First-principles data

Calculations on Br_Te in cadmium(II) telluride (CdTe) (charge +1, atom: Te with 4 Cd at 2.80 to 2.86 Å, 4.6 Å from the defect) with r2SCAN ΔSCF (remark: such values missed their lab check, which had only other elements) yield a Te 3d XPS chemical shift relative to the defect-free host of 0.31 eV, a Te 3d BE shift due to initial-state effects, relative to the perfect lattice of 0.31 eV and a final-state term of the Te 3d CLS (referenced to the defect-free bulk) of 0.00 eV.
Calculations on Te on P's site next to Zn on Ga's site in zinc-blende GaP in F-43m (charge 0, atom: Te with 3 Ga at 2.61 Å and 1 Zn at 2.65 Å, part of the defect) with r2SCAN ΔSCF (remark: such values missed their lab check, which had only other elements; one k-point can split like atoms by about 0.3 eV) yield a Te 3d core-level binding energy shift relative to substitutional Te on the P site in charge state +1 of -0.52 eV, an initial-state contribution to the Te 3d core-level shift relative to substitutional Te on the P site in charge state +1 of -0.55 eV and a final-state screening term in ΔE_B(Te 3d) relative to Te_P(q = +1) of 0.03 eV.